First-principles data

H$_2$ adsorbed on Mo(110) with an F precoverage of 10.7 nm⁻² (1.12 nm² of surface per periodic cell) was studied in RPBE//rev-vdW-DF2 (remark: the same calculation in rev-vdW-DF2 missed its lab check on clean surfaces; an adsorbed state may be short-lived; the layer has a lower arrangement that the search missed), where its E$_{ads}$ (negative if bound) equals -0.13 eV. Within r2SCAN-D4/SMD//B3LYP-D4 with no outer waters and a literature proton hydration energy, the aqueous half-reaction [VOCl(H2O)4]⁺ + e⁻ ⇌ [VCl(OH)2(H2O)3] (remark: the same calculation in ωB97M-V/SMD missed its lab check; the method's mean absolute error on like measurements is 0.26 V) is found to have a standard electrode potential relative to the standard hydrogen electrode (SHE) of -0.07 V. The band of the antisymmetric stretch of H bonded to two Si (one mode per cell) at the reacting site after the step SiH3* → SiH* + H2(g) (at two bonded surface atoms (Ge-SiH3 and Ge-H)) on otherwise H-covered Si(110) (1.3 nm² cell) was studied in rev-vdW-DF2 (remark: the product may have lower forms), where its harmonic vibrational wavenumber ν̃ equals 1562 cm-1. the gas-phase dissociation MeNO2 → NO2 + CH3 (parent molecule: nitromethane) was studied in ωB97M-V//ωB97X-D3(BJ) (remark: not checked against measurements), where its bond strength (BDE, 0 K) equals 2.58 eV. Within DFT (r2SCAN), Mn migration in bulk Cu (remark: this method missed its lab check) is found to have an activation enthalpy of diffusion, including any defect formation enthalpy of 1.89 eV. Within HSE06 on r2SCAN geometries, an O atom (bonded to 1 In, 1 Ga and 1 Zn; 2.83 Å from the defect) (the lower in coupling of 2 such) at an O vacancy holding two H (charge 0; as two H on metals; the missing O was bonded to 3 In and 1 Ga; nearest metals Ga at 1.9 Å, In at 2.3 Å, In at 2.4 Å, In at 2.8 Å and In at 3.6 Å) in amorphous InGaZnO4 of low density (5.53 g/cm³) (remark: such values missed their lab check; a learned potential made the glass; includes a lasting rearrangement of the glass; the sign means little, as η is near 1) is found to have an oxygen-17 quadrupolar coupling C_Q of -5.03 MHz. CH$_3$CCHC on the (111) surface of nickel was studied in rev-vdW-DF2, where its q$_{Bader}$(ads) equals -0.65 e, its adsorption-induced work function shift Δφ for a surface area of 0.85 nm² per adsorbate equals -0.70 eV and its highest harmonic vibrational frequency of the adsorbate equals 2977 cm-1. CH$_3$N(C)CH$_2$(a) → CH$_3$N(C)CH(a) + H(a) on the Ru(0001) facet was studied in rev-vdW-DF2, where its d(C–H) at the transition state for the bond being cleaved equals 1.55 Å, its ν$_{imag}$ of the transition state (magnitude, slab frozen) equals 837 cm-1, its net adsorbate charge at the transition state from Bader analysis equals -0.63 e and its zero-point energy contribution to the forward activation barrier equals -0.17 eV. The adsorbed product of the step O-H* + RuCp2 → O-Ru(C5H5)* + CpH on OH-terminated α-cristobalite SiO$_2$(101) bearing 4.9 single Si–OH groups per square nanometer (adsorption density 0.61 nm⁻²) was studied in r2SCAN on r2SCAN+rVV10 geometries (remark: the product may have lower forms), where its ΔE$_{vac}$ (adsorbate-covered minus adsorbate-free surface) equals -0.42 eV. Within DFT (r2SCAN), an O atom (bonded to 2 In and 1 Ga; 3.05 Å from the defect) at interstitial H (charge -1; as H on metal; nearest metals In at 1.7 Å, Zn at 2.3 Å, Ga at 3.0 Å, In at 3.4 Å and In at 3.4 Å) in amorphous InGaZnO_x (In/Ga/Zn molar ratio 2/1/1) (remark: not checked against measurements; a learned potential made the glass; usually not the lowest form at this charge; without the cell's charged background, about 0.2 eV higher per unit of positive charge; with the core hole its sign may differ) is found to have an initial-state O 1s binding energy relative to the average for oxygen in the defect-free film of -0.29 eV and a change in the atom's initial-state O 1s binding energy on introducing the defect of -0.10 eV. adsorbed CH$_3$NCCH$_2$ on the Ru/Si-terminated (110) surface of CsCl-type RuSi was studied in optB88-vdW//rev-vdW-DF2 (remark: the same calculation in rev-vdW-DF2 missed its lab check), where its E$_{ads}$ (negative if bound) equals -1.80 eV and its E$_f$ [CH$_4$(g)/NH$_3$(g)/H$_2$(g) reference] equals 3.22 eV. decomposition of surface-bound Rh(CH$_3$C(O)CHC(CH$_2$)O) to adsorbed Rh and adsorbed CH$_3$C(O)CHC(CH$_2$)O on rhodium (111) was studied in r2SCAN+rVV10//rev-vdW-DF2 (remark: this method puts whole depositions too far uphill; the slab's lower magnetic state isn't used), where its ΔE$_{rxn}$ (species adsorbed separately) equals 0.37 eV. The etch step (*N)2SiF2 + COF2(g) → (*N)SiF3 + *N(COF) (COF2 breaking the Si-N back bond; once the site has reacted with 1 HF; the site also has a dative bond to *NH2) on β-Si$_3$N$_4$(0001) with NH$_2$ and NH coverages of 6.0 and 6.0 nm⁻² (computational cell spanning 1.50 nm² in the surface plane) was studied in r2SCAN+rVV10 (remark: charges from the smooth valence density), where its QTAIM charge of the reacting Si atom in the transition state equals 3.16 e, its QTAIM charge of the reacting N atom in the transition state equals -1.91 e, its QTAIM charge of the reacting C atom in the transition state equals 2.14 e and its QTAIM charge of the reacting F atom in the transition state equals -0.66 e. Within TASK, V_O defect in the interface region of a-SiO$_2$ on a-InGaZnO$_4$, interface model 2 (at a depth of 2.3 Å in amorphous InGaZnO$_4$ from interface 1) (remark: one site in one model; one charge is only metastable; the defect moves or rebonds away from this site; an unsure charge correction; a lower structure may be missing; the same calculation in HSE06 missed its lab check) is found to have a +2/+1 CTL referenced to the VBM of amorphous InGaZnO$_4$ of 3.94 eV. The reaction Ru(tmm)(CO)3 → C7H5O3Ru* + H* (by C-H scission, and then H2O leaves to the gas; Ru(tmm)(CO)3 = tricarbonyl(trimethylenemethane)ruthenium) at a full inhibitor layer of acetic acid (bound by AcOH + OH* → C2H3O2* + H2O; 5.7 per nm²), less one molecule per cell, on OH-terminated wz-CoO(0001), 5.7 bridge-bonded OH per nm², a model for cobalt's native oxide (cell footprint 1.40 nm²) was studied in rev-vdW-DF2//r2SCAN+rVV10 (remark: not checked against measurements; from a constrained structure, not a true saddle; the highest top is that of the by-product's leaving; the true top may be higher; this method nearly closes the oxide's gap), where its energy of the transition state with respect to the separated reactants equals 1.34 eV, its activation barrier from the adsorbed state equals 1.91 eV and its energy of an earlier top, at which the bonds change (relative to the separated reactants) equals 0.57 eV. TS1 for In–As cleavage by H$_2$SO$_4$ in the InAs cluster model In(OH)$_2$(H$_2$O)-AsH$_2$ in aqueous solution (3 further explicit waters, etchant at 1 mol/L, its parts already together, a path on which the metal first binds the new group; at this point: In-O forms) was studied in B3LYP-D4/C-PCM (remark: a structure keeps a stray imaginary mode), where its internuclear distance of the scissile In–As bond to the leaving group equals 2.571 Å, its abs(ν$_{imag}$) equals 70 cm-1, its length of the partially formed In-O bond equals 2.952 Å and its angle between the incoming and leaving groups at the reaction center equals 100 °. the fcc Ir(111)/S/fcc Ir(111) junction with 12.1 S atoms per nm² (stack given from the bottom upwards, close-packed rows parallel, two leads in alignment) was studied in PBEsol with spin–orbit coupling + Landauer transport (remark: the same calculation in r2SCAN missed its lab check on sharp joins of pure metals; an idealized interface), where its resistance–area product (RA) equals 0.878 fΩ m², its mean reflection coefficient for electrons equals 61.4 % and its conductance per area from the Landauer formula equals 0.6993 ×10¹⁵ S/m². Within DFT (r2SCAN), WSi2 (I4/mmm) (C11b structure, in compression along [001], other stresses relaxed) is found to have a compressive load per unit instantaneous area at 12% axial shortening of 106.0 GPa, a compressive load per unit instantaneous area at 14% axial shortening of 128.2 GPa and a compressive load per unit instantaneous area at 16% axial shortening of 146.6 GPa. Within B2GP-PLYP-D3(BJ)//ωB97X-D3(BJ), gaseous WI (name: tungsten monoiodide) (remark: not checked against measurements; includes a large, rough spin-orbit shift; a ground state's spin is unsure; probably a little low, as the bonds to iodine come out too short) is found to have a vertical electron detachment energy of the anion of 1.66 eV. wurtzite GaN with Sc on 25% of the cation sites ((0001) film at -3% biaxial strain, one quasi-random Ga36Sc12N48 cell) was studied in r2SCAN+rVV10 (remark: not checked against measurements), where its lattice parameter a equals 3.169 Å and its c-axis lattice parameter equals 5.326 Å. Within RPBE//rev-vdW-DF2, PF3 adsorbed on Co/Si-terminated CoSi(100) (remark: the same calculation in rev-vdW-DF2 missed its lab check on binding energies) is found to have an adsorption Gibbs free energy ΔG$_{ads}$(T, p) at T = 200 °C and p = 10 Pa, harmonic approximation of -0.01 eV, an adsorption Gibbs free energy ΔG$_{ads}$(T, p) at T = 300 °C and p = 10 Pa, harmonic approximation of 0.24 eV and an adsorption Gibbs free energy ΔG$_{ads}$(T, p) at T = 400 °C and p = 10 Pa, harmonic approximation of 0.48 eV. Within DFT (r2SCAN), vacancy-mediated migration of Cu in V$_2$AlC (P6$_3$/mmc) (on the Al sublattice, in a pair with one Al vacancy) (remark: not checked against measurements) is found to have a binding energy of the solute–vacancy pair (positive values mean binding) of -0.11 eV. A Ga atom (bonded to 4 O; 3.55 Å from the defect) at an O vacancy (charge +2; the missing O was bonded to 1 In and 2 Ga; nearest metals Ga at 1.7 Å, Ga at 2.1 Å, In at 2.8 Å, Zn at 3.0 Å and Ga at 3.4 Å) in amorphous InGaZnO_x (In/Ga/Zn molar ratio 1/4/1) was studied in HSE06 on r2SCAN geometries (remark: such values missed their lab check; a learned potential made the glass), where its ⁷¹Ga QCC (C_Q) equals 35.5 MHz. Within hybrid DFT (HSE06), t-phase Hf$_{0.5}$Zr$_{0.5}$O$_2$ (space group P42/nmc) with 6.25 cation% Ti (σ = 0, single SQS configuration, Hf$_{15}$Zr$_{15}$Ti$_2$O$_{64}$) (remark: not checked against measurements; the tetragonal cell is distorted, and is tetragonal only on average) is found to have a short lattice constant of the pseudocubic cell of 5.063 Å, a second-longest pseudocubic lattice parameter of 5.065 Å and a longest pseudocubic axis of 5.215 Å. Within ωB97M-V//ωB97X-D3(BJ), the gas-phase dissociative ionization e⁻ + InCl3(NHMe2) → InCl3⁺ + HNMe2 + 2 e⁻ (remark: not checked against measurements) is found to have a thermodynamic threshold energy at 0 K of 12.53 eV. Within PBEsol + Boltzmann transport with a constant mean free path, CaZnPb (P6$_3$/mmc) (at the r2SCAN equilibrium geometry) (remark: the same calculation in r2SCAN missed its lab check; the mean Hall coefficient's sign depends on the scattering that is assumed; so anisotropic that a polycrystal's value can lie far from the mean) is found to have an ordinary Hall effect (OHE) coefficient in a weak a-axis magnetic field at 295 K (negative for electrons) of -6.81 ×10⁻¹⁰ m³/C, a low-field ordinary Hall coefficient R$_H$ at 295 K for B ∥ c of -15.1 ×10⁻¹⁰ m³/C and a direction-averaged ordinary low-field Hall coefficient R$_H$ at 295 K (negative for electrons) of -9.58 ×10⁻¹⁰ m³/C. the hcp Ru(0001)–hcp Ru(0001) contact with a rock-salt TaC(001) interlayer 4 atomic layers thick (bottom layer first, near-coincidence cell with 5, 3 and 5 surface unit cells, strain no more than 2.5%, twist angles between neighbouring crystals' close-packed directions θ$_1$ = 14°, θ$_2$ = 14°) was studied in DFT-PBEsol (remark: the same calculation in r2SCAN missed its lab check; an idealized interface; a lower structure may exist), where its adhesion energy between the TaC and the upper Ru equals 3.48 J m⁻². Si nitride Si-N bond cleavage by HF$_2$⁻ (SiF$_3$-NH$_2$ cluster, aqueous phase) (extra explicit H2O: 3, etchant: 1 M, path: second alternative to the lowest found, mechanism: associative) was studied in ωB97M-V/SMD//B3LYP-D4 (remark: this method missed its lab check; rough, as a constrained structure stands in for a saddle; ωB97M-V's Si-N barriers are far below those from measured etch rates), where its Gibbs energy of activation at 25 °C taken as the largest increase from the reactants or any preceding minimum equals 60.5 kJ mol⁻¹. Within HSE06-D3(BJ)//r2SCAN+rVV10, the reaction SiCl4(g) → SiCl3* + Cl* (dissociative adsorption; SiCl3 goes to the C atom and Cl to the Si atom) at an atom of a step's edge and the lower terrace's nearest (bare C and bare Si) on otherwise hydrogen-covered (0001) face of 4H-SiC with bilayer steps (cell cross-section 2.62 nm² parallel to the surface) (remark: r2SCAN+rVV10 missed its lab check on barriers) is found to have an activation energy from the adsorbed state of -0.08 eV, an E$_{TS}$ − E(separated reactants) of -0.61 eV, a reverse barrier height E$_b$,rev of 2.22 eV and an overall activation energy, largest rise from any state to a later one of 0.00 eV. an isolated Ru adatom on Pd(100) was studied in DFT-PBEsol (remark: the same calculation in r2SCAN+rVV10 missed its lab check on metal adatoms), where its E$_{ad}$, free-atom reference (negative for exothermic adsorption) equals -5.563 eV. wurtzite-type AlN substituted with zinc on 12.5% of the cation sites and compensating nitrogen vacancies on 4.17% of the nitrogen sites (σ = 0, single SQS configuration, Al$_{42}$Zn$_6$N$_{46}$) was studied in DFT (r2SCAN), where its ε$_⊥$^S (static, E ⊥ c) equals 7.96 and its κ$_{33}$ (static, fixed strain) equals 9.58. Zr(NMe2)4 adsorbed on Ge(100)-(2×1), with one Cl on each dimer atom (molecular adsorbate, areal density 0.78 nm⁻²) was studied in r2SCAN+rVV10 (remark: the gap nearly closes, so it's sensitive to the cell and method; at best metastable, as a reacted form is lower in r2SCAN+rVV10), where its minimum non-bonding separation of adsorbate Zr from surface Cl equals 4.02 Å and its largest Zr-N bond length change upon adsorption equals 0.021 Å.